Simulation summary

When Ti3Ga4 in I4/mmm is calculated with r2SCAN, the permittivity at 633 nm (ε1) is 5.6 and the permittivity at 633 nm (ε2) is 18.
We ran r2SCAN on ScMgIr2 in P4/mmm and found that its permittivity at 633 nm (ε1) is -6.9 and its permittivity at 633 nm (ε2) is 17.
When Ti2Ni2In in P42/mnm is calculated with r2SCAN, the permittivity at 633 nm (ε1) is -4.1 and the permittivity at 633 nm (ε2) is 29.
When ZrAuZn in Immm is calculated with r2SCAN, the permittivity at 633 nm (ε1) is -6.8 and the permittivity at 633 nm (ε2) is 26.